Task: estimate the HSE06-D3(BJ)//r2SCAN+rVV10 result for the reaction Hf* + 4 F* + 3 Si(CH3)3(OCH3)(g) → Hf vacancy + HfF(OCH3)3(g) + 3 SiF(CH3)3(g) at a top Hf atom (originally bonded to 6 F; already out on the surface, 6.3 Å from its lattice site) on fluorine-terminated m-HfO₂(1̄11) with a F surface density of 18.3 nm⁻² (rebuilt surface structure, A_cell = 1.31 nm²) (remark: r2SCAN+rVV10 missed its lab check on which materials etch; the surface has many rebuilt forms, and lower ones may exist; the surface is metastable, as it has a lower form).
Answer: overall ΔE per removed atom 2.12 eV

Q: What does HSE06-D3(BJ)//r2SCAN+rVV10 give for the etch reaction ZrF4(s) + Hacnac(g) → ZrF3(acnac)(g) + HF(g) (acnac = 4-iminopent-2-en-2-olate) of periodic bulk crystal of ZrF₄ in C2/c (remark: only r2SCAN+rVV10 has a lab check's verdict)?
A: The overall ΔE per removed atom is 2.12 eV.

Q: What does r2SCAN+rVV10 give for the reaction Ga* + 3 F* + 3 Zn(C2H5)2(g) → Ga vacancy + Ga(C2H5)3(g) + 3 ZnF(C2H5)(g) at a top Ga atom (originally bonded to 5 F) on (011̄2) GaF₃ at the fivefold site (2.01 nm² supercell) (remark: this method missed its lab check on which materials etch)?
A: The overall ΔE per removed atom is 4.00 eV.

Task: estimate the r2SCAN+rVV10 result for the etch reaction HfF4(s) + 4 CH3COOH(g) → Hf(CH3COO)4(g) + 4 HF(g) of periodic bulk crystal of HfF₄ in C2/c.
Answer: overall ΔE per removed atom 2.96 eV

Task: estimate the r2SCAN+rVV10 result for the reaction Sc* + 3 F* + Si(CH3)3(OCH3)(g) → Sc vacancy + ScF2(OCH3)(g) + SiF(CH3)3(g) at a top Sc atom (originally bonded to 6 F) on sixfold-coordinated site on ScF₃(100) (1.62 nm² supercell) (remark: this method missed its lab check on which materials etch; includes a rearrangement of the surface; the vacancy's form may be peculiar to r2SCAN+rVV10).
Answer: overall ΔE per removed atom 4.52 eV

Q: What does ωB97M-V//r2SCAN+rVV10 give for the reaction Al* + 3 F* + 2 NH3(g) → Al vacancy + AlF3(NH3)2(g) at a top Al atom (originally bonded to 6 F) on alpha-AlF₃ (011̄2), 6-fold coordinated site (1.92 nm² supercell) (remark: not checked against measurements)?
A: The overall ΔE per removed atom is 2.81 eV.

Task: estimate the RPBE//r2SCAN+rVV10 result for the etch reaction SnF4(s) + 2 CH3CN(g) → SnF4(CH3CN)2(g) of bulk SnF4 in I4/mmm (remark: only r2SCAN+rVV10 has a lab check's verdict).
Answer: overall ΔE per removed atom -0.35 eV